- bare Al(111), Cl atom (in Cl3Ti; bonded to Ti, and to Al of the surface; one of 2 alike) of the adsorbed product of the step TiCl4 → TiCl3* + Cl*, coverage 0.91 per nm²: RPBE ΔSCF on r2SCAN+rVV10 geometries (remark: its lab check passed, but had no case like this; the product may have lower forms) BE(Cl 2p3/2) relative to the Fermi edge with single-line experimental calibration 198.96 eV
- B1 MgO, complex of substitutional B on the Mg site and substitutional Ti on the Mg site, charge state -1, S = 1, approximately Cs symmetry: HSE net spin magnetization summed over all B sites 0.38 electrons, net spin magnetization summed over all Mg sites 0.04 electrons, net spin magnetization summed over all O sites 0.28 electrons, net spin magnetization summed over all Ti sites 1.30 electrons
- the third intermediate in the aqueous cleavage of the Zr-O bond of Zr(OH)3-OZr(OH)3 (a cluster model of ZrO2) by H3PO4, 1 further explicit water, etchant at 1 mol/L, a path on which the metal first binds the new group; at this point: with the bond whole and a new group other than water on the metal: ωB97M-V/SMD//B3LYP-D4 Wiberg bond index of the Zr–O bond to the leaving group 0.57, central Zr atomic charge (IAO) 1.80 e, net atomic charge of the leaving O from IAO population analysis -0.80 e
- SiH4 adsorbed on Si-terminated NbSi2(10-12) precovered with 13.7 Si per nm², 1.53 nm² cell: r2SCAN+rVV10//rev-vdW-DF2 (remark: the same calculation in rev-vdW-DF2 missed its lab check on clean surfaces; the layer has a lower arrangement that the search missed) E_ads (negative if bound) -0.27 eV
- bilayer of GaSe-type Ga2SeTe (Se-Ga-Ga-Te from the bottom) in AbbA BccB stacking, stacking order: bottom → top, anions: uppercase: r2SCAN+rVV10 (remark: not checked against measurements) out-of-plane potential difference (top minus bottom, in vacuum) 655.9 mV, electron transfer between the layers (positive when the upper layer gains electrons) 2.03 ×10¹² cm⁻²
- GaAs(110) slab with 4.4 HCl per nm² adsorbed on its originally bare surface, cell area 1.35 nm²: RPBE//r2SCAN+rVV10 (remark: r2SCAN+rVV10 missed its lab check on level shifts) E_vac(modified) − E_vac(unmodified), each relative to the potential deep in the slab 1.09 eV
- CSi (space group P63mc, hexagonal), Be substituting for Si at the 30° Si-core basal Shockley partial, 4H polytype, Burgers vector 1/3⟨1-100⟩, line along ⟨11-20⟩, glide plane (0001), core structure: glide set, with its core atoms paired along the line, one defect per 12.3 Å of line: r²SCAN shortest interatomic distance from Be in the bulk crystal (charge state -2) 1.90 Å, q_Löwdin(Be), bulk, defect charge -2 1.51 e
- [GaBr2(H2O)4]⁺ cation in water, S = 0 state in an octahedral environment: B3LYP-D4/C-PCM with no outer waters internuclear distance between the most positively charged H and the O bonded to it 0.974 Å, E_ZPE 266.8 kJ/mol, gallium coordination number (CN) 6